crystal, symmetry, theory, electron mass within layers [m_e], electron density of states mass [m_e], effective density of conduction states at 300 K [per cm³], distance to the next conduction band of its spin [eV], hole mass [m_e], hole mass within layers [m_e]
MnHCl4, C2/c, r2SCAN+U+rVV10, 1.9, 5.2, 3e+20, 0.00, 8.7, 5.9